{"formula": "4H-SiC", "sg": "P63mc", "case": "P on C's site next to interstitial C, 4H polytype, charge -1, on the C site with 4 Si at 1.88 to 1.90 Å", "xc": "r2SCAN", "remark": "such values missed their lab check; the frozen core may make Si's shifts 10 to 20% too large", "initial-state Si 2p binding-energy shift from the perfect crystal (one atom 3.7 Å from the defect's centre) [eV]": -0.72, "initial-state Si 2p binding-energy shift from the perfect crystal (one atom 4.3 Å from the defect's centre) [eV]": -0.27}
{"formula": "Si", "case": "Se_Si-Sn_Si complex, charge state +2", "xc": "r2SCAN", "remark": "such values missed their lab check; one k-point can split like atoms by about 0.3 eV; the frozen core may make Si's shifts 10 to 20% too large", "initial-state Si 2p binding-energy shift from the perfect crystal (one atom 3.1 Å from the defect's centre) [eV]": 1.48, "initial-state Si 2p binding-energy shift from the perfect crystal (mean over 3 atoms 3.2 Å from the defect's centre, the lower in value of 2 sorts there) [eV]": 0.56, "initial-state Si 2p binding-energy shift from the perfect crystal (mean over 2 atoms 3.2 Å from the defect's centre, the higher in value of 2 sorts there) [eV]": 1.47, "initial-state Si 2p binding-energy shift from the perfect crystal (mean over 5 atoms 4.1 Å from the defect's centre) [eV]": 0.65, "initial-state Si 2p binding-energy shift from the perfect crystal (mean over 3 atoms 4.9 Å from the defect's centre, the lower in value of 2 sorts there) [eV]": 0.47, "initial-state Si 2p binding-energy shift from the perfect crystal (mean over 3 atoms 4.9 Å from the defect's centre, the higher in value of 2 sorts there) [eV]": 0.59}
{"formula": "alpha-quartz SiO2", "sg": "P3221", "case": "P_Si-O_i complex, charge state -1", "xc": "r2SCAN", "remark": "such values missed their lab check; the frozen core may make Si's shifts 10 to 20% too large", "initial-state Si 2p binding-energy shift from the perfect crystal (one atom 2.1 Å from the defect's centre) [eV]": -1.21, "initial-state Si 2p binding-energy shift from the perfect crystal (one atom 2.9 Å from the defect's centre) [eV]": -0.99, "initial-state Si 2p binding-energy shift from the perfect crystal (one atom 3.5 Å from the defect's centre) [eV]": -0.60, "initial-state Si 2p binding-energy shift from the perfect crystal (one atom 3.6 Å from the defect's centre, the lower in value of 2 sorts there) [eV]": -0.98, "initial-state Si 2p binding-energy shift from the perfect crystal (one atom 3.6 Å from the defect's centre, the higher in value of 2 sorts there) [eV]": -0.43, "initial-state Si 2p binding-energy shift from the perfect crystal (one atom 4.6 Å from the defect's centre) [eV]": -1.07}
{"formula": "β-Si3N4", "case": "point defect Sb_N, net charge +2, on the nitrogen lattice site with 3 N–Si bonds of 1.73 Å", "xc": "r2SCAN", "remark": "such values missed their lab check; the frozen core may make Si's shifts 10 to 20% too large", "initial-state Si 2p binding-energy shift from the perfect crystal (mean over 3 atoms 2.4 Å from the defect's centre) [eV]": 0.99, "initial-state Si 2p binding-energy shift from the perfect crystal (mean over 3 atoms 3.2 Å from the defect's centre) [eV]": 1.45, "initial-state Si 2p binding-energy shift from the perfect crystal (mean over 3 atoms 3.6 Å from the defect's centre) [eV]": 1.22}